First-principles data

According to rev-vdW-DF2, the reaction Ru(PhEt)(chd)* → Ru(chd)* + PhEt* on Ru(0001) precovered with 5.0 O per nm² (1.59 nm² cell, PhEt: ethylbenzene, chd: 1,3-cyclohexadiene) (remark: this method missed its lab check on clean surfaces' barriers; the clean surface's value is doubtful; DFT didn't follow the whole path; the saddle is mainly another motion than the bond's breaking) has an E$_{TS}$(covered) − E$_{TS}$(clean), both relative to the gas phase of -0.21 eV.